Computed values

harmonic transition-state theory on r2SCAN+rVV10//rev-vdW-DF2 run on Mo(PF₂)(PF₃)* dissociation into Mo(PF₃)* and PF₂* on Mo(110) (remark: the same calculation in rev-vdW-DF2 missed its lab check on barriers) finished: lg(k_fwd/s⁻¹) at 200 °C = 9.5, lg(k_fwd/s⁻¹) at 300 °C = 10.1, lg(k_fwd/s⁻¹) at 400 °C = 10.6, log10(k_rev/s⁻¹) at 300 °C, per site at unit coverages = 10.7
harmonic transition-state theory on optB88-vdW//rev-vdW-DF2 run on the reaction Ru(CH3)* + H* → Ru* + CH4* on Ru(0001) (remark: the same calculation in rev-vdW-DF2 missed its lab check on barriers; only an estimate, as no saddle converged) finished: log10(kf/s⁻¹) at 200 °C, per site at unit coverages = 3.7, log10(kf/s⁻¹) at 300 °C, per site at unit coverages = 5.3, log10(kf/s⁻¹) at 400 °C, per site at unit coverages = 6.5, log10(k_rev/s⁻¹) at 300 °C, per site at unit coverages = 7.3
harmonic transition-state theory on RPBE//rev-vdW-DF2 run on decomposition of adsorbed CCHCHC(C)CHC to adsorbed CCHCHCCHC and adsorbed atomic carbon on the Rh(111) surface (remark: the saddle has no imaginary mode on a rigid slab; the barrier may be too low, as DFT didn't follow the whole path) finished: lg(k_fwd/s⁻¹) at 200 °C = 0.4, lg(k_fwd/s⁻¹) at 300 °C = 2.6, lg(k_fwd/s⁻¹) at 400 °C = 4.1, log10(k_rev/s⁻¹) at 300 °C, per site at unit coverages = 5.4
harmonic transition-state theory on RPBE//rev-vdW-DF2 run on Ir(CH₂CHCH₂)(CO)* dissociation into Ir(CO)* and CH₂CHCH₂* on Ir(211) finished: lg(k_fwd/s⁻¹) at 200 °C = 11.1, lg(k_fwd/s⁻¹) at 300 °C = 11.3, lg(k_fwd/s⁻¹) at 400 °C = 11.5, log10(k_rev/s⁻¹) at 300 °C, per site at unit coverages = 6.8
harmonic transition-state theory on r2SCAN+rVV10//rev-vdW-DF2 run on bond scission in SiCl₂F* yielding SiClF* + Cl* on hexagonal MoSi₂(101̄1) terminated by Si atoms (remark: the same calculation in rev-vdW-DF2 missed its lab check on barriers; the saddle has no imaginary mode on a rigid slab) finished: lg(k_fwd/s⁻¹) at 200 °C = 11.2, lg(k_fwd/s⁻¹) at 300 °C = 11.4, lg(k_fwd/s⁻¹) at 400 °C = 11.6, log10(k_rev/s⁻¹) at 300 °C, per site at unit coverages = 4.9